First-principles data

1. Cd2InSbO6 in R3: DFT-r2SCAN cell volume per atom 13 Å3/atom